Calculated properties

half-Heusler MgAuSn (space group #216) | HSE06 | electronic DOS in a window of about ±0.2 eV centered on the Fermi energy 0.302 states/eV per atom | mean magnitude of the group velocity on the Fermi surface 11.61 10⁵ m/s
NbW (space group Cmmm), at 10 GPa | LDA | electronic DOS in a window of about ±0.2 eV centered on the Fermi energy 0.566 states/eV per atom | mean magnitude of the group velocity on the Fermi surface 8.198 10⁵ m/s